Calculated properties

According to HSE06, Bi(CO₃)F (space group Pnma) has a net magnetic moment μ of 0.00 μB/atom. According to r2SCAN, ordered Ba₀.₅Sr₀.₅Be₂N₂ (space group I422) has a net magnetic moment μ of 0.00 μB/atom. According to r²SCAN+rVV10, KNa₂Cu₃P₂ (space group R3̄m) has a net magnetic moment μ of 0.00 μB/atom. According to rev-vdW-DF2, Mg₂Ga₂Se₄S (space group P3̄m1) has a net magnetic moment μ of 0.00 μB/atom. At the r2SCAN level, LiCd (space group Pm3̄m) shows a net magnetic moment μ of 0.00 μB/atom. At the r2SCAN level, CaPtSi₃ (space group Cmmm) shows a net magnetic moment μ of 0.00 μB/atom. According to r²SCAN+rVV10, Cs₂ZrSe₃ (space group Cmcm) has a net magnetic moment μ of 0.00 μB/atom. At the r2SCAN level, Zr₃Fe₈Cd (space group R3m) shows a net magnetic moment μ of 1.29 μB/atom. At the r2SCAN level, CaScO2 (space group I41/amd) shows a net magnetic moment μ of 0.00 μB/atom. According to r2SCAN, La₃Ni₄As₄O₂ (space group I4/mmm) has a net magnetic moment μ of 0.00 μB/atom. According to PBE, AgSrN (space group P4₂/mmc) has a net magnetic moment μ of 0.00 μB/atom. According to r2SCAN, TiTa₂C₂ (space group R3̄m) has a net magnetic moment μ of 0.00 μB/atom. At the r2SCAN level, NbIrGe (space group Pnma) shows a net magnetic moment μ of 0.00 μB/atom. According to r²SCAN+rVV10, beryllium (space group P6₃/mmc) has a net magnetic moment μ of 0.00 μB/atom. According to r2SCAN, HfPtSi (space group F4̄3m) has a net magnetic moment μ of 0.00 μB/atom. According to r²SCAN+rVV10, PbTeCl₄ (space group I4/m) has a net magnetic moment μ of 0.00 μB/atom. At the r2SCAN level, PbF₃ (space group R3̄) shows a net magnetic moment μ of 0.00 μB/atom. At the r2SCAN level, K₄Sc₂Si₂O₉ (space group C2) shows a net magnetic moment μ of 0.00 μB/atom. According to r2SCAN, Rh₃InGeSe₂ (space group R3̄m) has a net magnetic moment μ of 0.00 μB/atom. At the rev-vdW-DF2 level, SrSb₂SeF (space group Cmcm) shows a net magnetic moment μ of 0.00 μB/atom. According to r2SCAN, Ba₂PdCd (space group Amm2) has a net magnetic moment μ of 0.00 μB/atom. At the r²SCAN+rVV10 level, Sn5Sb4Te3 (space group P3m1) shows a net magnetic moment μ of 0.00 μB/atom. As measured, CrO2 (P42/mnm) has a saturation moment per atom of 0.69 μB (low-temperature saturation value). At the r²SCAN+rVV10 level, rutile chromium dioxide (space group P4₂/mnm) shows a net magnetic moment μ of 0.67 μB/atom. At the r²SCAN+rVV10 level, PdPtCl₆ (space group P1̄) shows a net magnetic moment μ of 0.00 μB/atom. At the PBEsol level, CoBe (space group Pm-3m) shows a net magnetic moment μ of 0.18 μB/atom. At the r2SCAN level, Pa2C2O (space group P-3m1) shows a net magnetic moment μ of 0.00 μB/atom. At the r2SCAN level, η-Ta₂N₃ (space group Pnma) shows a net magnetic moment μ of 0.00 μB/atom. According to r2SCAN, rubidium hydrogen selenide (space group P2₁/m) has a net magnetic moment μ of 0.00 μB/atom. At the r²SCAN+rVV10 level, Ta3Te2 (space group P4/nmm) shows a net magnetic moment μ of 0.00 μB/atom. At the r2SCAN level, AgAl₂ (space group Cmcm) shows a net magnetic moment μ of 0.00 μB/atom. At the r²SCAN+rVV10 level, SiH (space group P21/m) shows a net magnetic moment μ of 0.00 μB/atom. According to r2SCAN, HoCoSi₂ (space group Cmcm) (remark: 4f moments left out) has a net magnetic moment μ of 0.00 μB/atom.